Calculated properties

| compound | space group | system | functional | remark | result |
|---|---|---|---|---|---|
| CoAg2AuIn2 | P3m1 | on the lattice of CoAg2CuIn2 | r2SCAN meta-GGA | - | average nearest-neighbor distance 2.737 Å; mean distance between the gold site and the 14 closest atoms 2.992 Å |
| K3AsP2 | C2/c, no. 15 | - | DFT-LDA | - | theoretical E_g^dir 0.536 eV |
| Lu2S3 | R-3m | +2% biaxial strain in the (0001) plane | HSE06+D3 | - | average electron effective mass 0.59 m₀ |
| InS | Pnnm, no. 58 | sheared by +3.38% between the [010] and [100] axes | TASK | - | median of the energy distribution of optical transitions 5.569 eV |
| VMn2Sn | P4/mmm, no. 123 | - | DFT-LDA | doubtful: it includes the strain energy of another functional's geometry | E_f 0.10 eV atom⁻¹ |
| Sc3Ga2Al2N7 | R3m, no. 160 | - | DFT (PBEsol) | - | average electron effective mass 0.38 m₀ |
| Ag3Cu4 | I4/mmm, no. 139 | - | PET-OMat-S (machine-learned potential) | - | frequency of the lowest Γ-point optical mode (negative values denote imaginary frequencies) 63.66 cm^-1 |
| GaAl4BP6 | Cm, no. 8 | +1% [010] uniaxial strain | DFT (PBEsol) | - | average electron effective mass 0.38 m₀ |
| In2RuAlO6 | R-3 | on the lattice of Bi2RuAlO6 | DFT (PBEsol) | - | electronic DOS in a window of about ±0.2 eV centered on the Fermi energy 0.445 states/eV per atom; electron spin polarization in an energy window around E_F -97.47 %; largest on-site spin moment 0.786 μ_B |
| NiAg5 | Cmmm, no. 65 | - | PBEsol+DMFT | - | max. long-lived d moment (PM state) 0.454 μ_B; largest instantaneous d-shell magnetic moment 0.993 μ_B; quasiparticle mass enhancement 1/Z 2.025 |
| LaGeNbO6 | P-31c | - | SevenNet-l3i5 (machine-learned potential) | without LO-TO splitting | ω_max(Γ) 695 cm^-1 |
| CoPtSe4 | P1 | - | PET-OMat-S (machine-learned potential) | doubtful: it includes the strain energy of another functional's geometry | E_f -0.33 eV atom⁻¹ |